Computed values

L21 YCu2In (110), 4.6 Å thick layer by HISS (remark: doubtful) -> DOS within ~0.2 eV of EF 0.428 states/eV per atom
SnGe13 (R3m), neutral Ge vacancy (site 13 of 13), 42-atom cell, Sn-rich by PET-OMat-S (machine-learned potential) -> formation enthalpy 0.9 eV
rhombohedral Po3Bi2 (R-3m), nanosheet, 2-layer-thick film by rev-vdW-DF2 (remark: doubtful: the gap is so narrow that the bands may be crossed or inverted) -> calculated Eg^dir 0.387 eV
rhombohedral Sc6NbO12 (R-3), neutral Sc vacancy, supercell size: 38 atoms, reference: pure elements by MACE-MPA-0 (machine-learned potential) -> formation enthalpy 12.1 eV
tetragonal Rb2SiH5F (I4mm), neutral F vacancy, supercell size: 36 atoms, reference: pure elements by PBEsol -> formation enthalpy 5.8 eV
trigonal TiPtS3Se (P3m1) by r²SCAN+D3(BJ)-ATM -> calculated occupied-unoccupied gap 0.182 eV
trigonal SnGeSe3 (P-31m), nanosheet, 2-layer-thick film by r²SCAN+rVV10 -> average nearest-neighbor distance 2.465 Å, vertical distance between the top and bottom atoms 10.51 Å, mean interlayer distance 6.767 Å
tetragonal YZn2Ga2 (P4/nmm), neutral Ga vacancy (4-fold site), supercell size: 30 atoms, reference: pure elements by PBEsol -> formation enthalpy 1.2 eV